First-principles data

* carbon diffusing across site 13 along the 136° Si³⁺-O-Si⁴⁺ bridge at the SiO2/Si(110) interface (model C) strained by +3.2%: PET-MAD (a learned potential) defect formation energy relative to the atom in c-Si 3.66 eV, final-state energy relative to the initial state of the hop -0.0231 eV
* O-covered Mo(110) under a strain of +2%: PET-MAD (a learned potential) O adsorption energy at 1/4 ML coverage -5.09 eV, O adsorption energy (θ = 1/4 → 1/2 ML) -4.88 eV, differential Ead of O (θ from 1/2 to 1 ML) -4.28 eV, perpendicular O–substrate stretch at θ = 1/4 ML 463 cm⁻¹
* Σ3(111) grain boundary in Cu with C in hole 3 and its roomy atom taken out and its tight atom taken out: r2SCAN (relaxing) average segregation energy per defect -0.536 eV, EGB 2.12 J m⁻², excess volume ΔV/A 0.929 Å, specific resistance 0.8497 fΩ m²
* substitutional B on Si site 1 of plane 5, with 4 Si nearest neighbors, in sample 1 of an amorphous Ti0.50Si0.50 contact to Si: a tunnelling model on HSE06 + SOC log₁₀(ρc in Ω·cm²) -9.20